Calculated properties

compound  symmetry  system  method  remark  result
Ta2NbSi6  C222  +2.4% uniaxial strain along [010], other dimensions held  r2SCAN meta-GGA  -  DOS near E$_F$ (about ±0.2 eV) 0.319 states/eV per atom
half-Heusler NbCoSb  F$\bar{4}$3m  (001) biaxial strain, ε = +1.6%  PET-OMAD-S (machine-learned potential)  without LO-TO splitting  maximum zone-center phonon frequency (no LO-TO splitting) 216 cm⁻¹
HfWSbP  Imm2  (001) biaxial strain, ε = -2.4%  GGA-PBE  doubtful  mean Fermi velocity ⟨v$_F$⟩ 4.471 10⁵ m/s
In2AlAs3  P3m1  -3% uniaxial strain along [1-100], other dimensions held  GW (G0W0 from PBE)  -  calculated E$_g$ (direct) 0.834 eV